First-principles data

G0W0 from r²SCAN (with r²SCAN's spin-orbit coupling added) predicts that wolframite InTaO4 in P2/c has a calculated direct QP gap (G₀W₀+SOC) of 5.96 eV and a lowest direct bandgap relative to the fundamental bandgap (one-shot GW with spin-orbit interaction) of 0.21 eV.
the study of adsorption in HSE06 (starting from r²SCAN's structures) gives the (100) surface of MgGa in I41/a a HSE06 adsorption energy of Cl of -1.742 eV.
r²SCAN gives a (11-21) slab of C40 NbSi2 a r2SCAN molecular adsorption energy of NH3 of -1.37 eV.
r²SCAN predicts that a (10-11) slab of In4ZnP4S in R3m, no. 160 has a surface energy γ of 0.9 J/m2.
r²SCAN+rVV10 gives a (010) slab of Mg7La in Immm, no. 71 a surface energy γ of 0.9 J/m2.
r²SCAN predicts that PdY3Si3 in C2/m, no. 12 has a heat of formation of -1.0 eV atom⁻¹.
the study of doping limits (r²SCAN, against HSE06's band edges) predicts that BeMg3S4 in I-42m, no. 121 has an n-type pinning energy below the CBM of 0.24 eV, a Fermi-level limit for hole doping, measured upward from the top of the valence band of 0.51 eV and a lower of the n-type and p-type doping limits of 0.24 eV.
r²SCAN+rVV10 gives SbSe2 in C2/m, no. 12 a calculated density of 5.27 g/cc, an E_compound − E_competing phases of 25 meV/atom and an energy of cohesion of 2.95 eV atom⁻¹.